At the r²SCAN level, tetragonal HgAgCs2F6 [I4/mmm] shows an average spin moment per Ag atom including induced moments of 1 Bohr magnetons. At the r²SCAN shifted to the HSE06 gap level, orthorhombic Ga5P3Te2S [Pmm2] shows a theoretical absorption onset relative to the band gap of 0.51 eV, a photon energy hν at the 10 per micron onset of direct absorption of 2.86 eV, a direct absorption coefficient at 589 nm of 0.80 per μm and an ideal PCE at 0.5 μm absorber thickness (direct transitions only) of 16.6 %. At the HSE level, monoclinic Pa2EuBa3O9 [C2] shows a theoretical VBM–CBM gap of 1.5 eV. At the r²SCAN level, orthorhombic PdSbO4 [Pnc2] shows an antimony electric field gradient (Vzz) of -2.57 ×10²¹ V/m², a ηQ(Sb) of 0.42, a modulus of the antimony nuclear quadrupole coupling e²Qq/h of 33.7 MHz and a highest-frequency Sb NQR line of 9.79 MHz. At the r²SCAN + spin-orbit coupling level, monoclinic C6H16Cl2GeP2 [C2/c] shows a SOC-corrected r2SCAN band gap of 4.02 eV. According to r²SCAN, tetragonal Pt2RuCr [P4/mmm] has a density of states at the Fermi level with spin-orbit coupling of 1.01 per eV per atom and an atomization energy per atom with SOC of 5.15 eV per atom. According to r²SCAN, rhombohedral Co12TmB6 [R-3m] has a dNN(Co–B) of 2.00 Å and a dNN(Tm–B) of 2.98 Å. According to r²SCAN, monoclinic PtSc2Ge [P21/m] has a formation energy from the elements of -1.1 eV per atom. According to r²SCAN, Heusler SnHfCo2 [Fm-3m] has a density of states at the Fermi level with spin-orbit coupling of 0.18 per eV per atom. According to r²SCAN+rVV10 shifted to the HSE06 gap, NaPb2BiCl8 [P2/m] has a 589 nm refractive index for polarization 27° off the c-axis of 2.04, a refractive index n at 27° from [100] (λ = 589 nm) of 2.06 and a nb(589 nm) of 2.07. At the r²SCAN+U level, AcCrMoO6 [P312] shows a modulus of the oxygen nuclear quadrupole coupling e²Qq/h of 0.965 MHz and a highest-frequency O NQR line of 0.268 MHz. At the r²SCAN level, tetragonal Fe4Nb5P4 [I4/m] shows a dNN(Fe–P) of 2.28 Å and a dNN(Nb–P) of 2.56 Å. At the r²SCAN+U+rVV10 level, trigonal MnYCsBr6 [P312] shows a Mn atomic magnetic moment μ(Mn) of 4.57 Bohr magnetons. According to r²SCAN+U, trigonal Mn2BaF6 [P-31m] has a Mn atomic magnetic moment μ(Mn) of 4.27 Bohr magnetons and a F atomic magnetic moment μ(F) of 0.06 Bohr magnetons. According to r²SCAN, cubic Be4AuCu [F-43m] has a partial DOS of Cu 3d states at EF per eV and Cu atom of 0.089 and a partial DOS of Au 5d states at EF per eV and Au atom of 0.095. According to r²SCAN+rVV10, trigonal Gd2PCl2 [P-3m1] has a ⟨V_Bader⟩(Gd) of 17.5 Å^3, a ⟨V_Bader⟩(P) of 28.6 Å^3 and a ⟨V_Bader⟩(Cl) of 31.3 Å^3. According to r²SCAN+rVV10, C7H11NO4S [P-1] has a hole effective mass at 10° from the b axis of 2.3 m0, a hole band mass in a direction inclined at 13° to [001] of 12 m0 and a hole effective mass mh* at 3° from the (100) normal of 50 m0. At the r²SCAN level, tetragonal In2Mg9Ba [I41/amd] shows an ε2 at 3 eV excluding the intraband (Drude) term of 7.0 and an ε2 at 5 eV excluding the intraband (Drude) term of 1.6. At the r²SCAN level, hexagonal Al2InAu3Pd3 [P-62m] shows a palladium electric field gradient (Vzz) of 5.02 ×10²¹ V/m², a ηQ(Pd) of 0.60, a modulus of the palladium nuclear quadrupole coupling e²Qq/h of 80.1 MHz, a highest-frequency Pd NQR line of 22.6 MHz, an indium electric field gradient (Vzz) of 11.1 ×10²¹ V/m² and a ηQ(In) of 0.00. According to r²SCAN, tetragonal Ag2Ba4N [I4/mmm] has a silver electric field gradient (Vzz) of 3.34 ×10²¹ V/m², a ηQ(Ag) of 0.00, a nitrogen electric field gradient (Vzz) of 0.88 ×10²¹ V/m², a ηQ(N) of 0.00, a modulus of the nitrogen nuclear quadrupole coupling e²Qq/h of 0.437 MHz and a highest-frequency N NQR line of 0.328 MHz. According to r²SCAN, tetragonal CuPd4Y5 [P4/mmm] has a spectral reflectance R(λ) at 450 nm of 32 %, a spectral reflectance R(λ) at 550 nm of 47 %, a spectral reflectance R(λ) at 633 nm of 60 % and a spectral reflectance R(λ) at 650 nm of 62 %. According to r²SCAN+U, PaZrMoO6 [P-31c] has an average spin moment per Mo atom including induced moments of 3 Bohr magnetons. At the r²SCAN shifted to the HSE06 gap level, SrPu(PO4)2 [C2/m] shows a photon energy hν at the 1 per micron onset of direct absorption of 3.79 eV, a theoretical absorption onset relative to the band gap of 0.82 eV, a photon energy hν at the 10 per micron onset of direct absorption of 4.76 eV, a direct absorption coefficient at 589 nm of 0.00 per μm and an ideal PCE at 0.5 μm absorber thickness (direct transitions only) of 1.2 %. At the HSE level, cordylite (NaBaCe2C4O12F) shows a largest sphere-integrated Ce moment magnitude of 0.94 Bohr magnetons.